First-principles data

When substitutional vanadium on the hafnium site in monoclinic HfO₂ (space group P2₁/c) (charge -1, spin 1, about C1 symmetry, nucleus: V with 7 O at 2.02 to 2.30 Å, part of the defect and with the most spin) is calculated with HSE (remark: not checked against measurements), the CQ(⁵¹V) is -4.88 MHz and the quadrupolar asymmetry parameter ηQ is 0.84.
We ran r2SCAN on HSE06 geometries on substitutional vanadium on the yttrium site in C-type Y₂O₃ (charge -1, spin 3/2, on the Y site with 6 O at a mean 2.28 Å, about S6 symmetry, nucleus: V with 6 O at 2.27 Å, part of the defect and with the most spin) (remark: not checked against measurements) and found that its CQ(⁵¹V) is -1.24 MHz.
We ran HSE on substitutional vanadium on the zirconium site in monoclinic ZrO₂ (space group P2₁/c) (charge 0, spin 1/2, about C1 symmetry, nucleus: V with 6 O at 1.76 to 2.35 Å, part of the defect and with the most spin) (remark: not checked against measurements) and found that its CQ(⁵¹V) is -10.2 MHz and its quadrupolar asymmetry parameter ηQ is 0.48.
We ran HSE on vanadium (V, which isn't a vacancy) on Si's site in 4H-SiC (space group P63mc) (4H polytype, charge 0, spin 1/2, on the quasi-cubic site of Si, about Cs symmetry, nucleus: V with 4 C at 1.95 to 1.99 Å, part of the defect and with the most spin) (remark: not checked against measurements) and found that its CQ(⁵¹V) is -7.33 MHz and its quadrupolar asymmetry parameter ηQ is 0.24.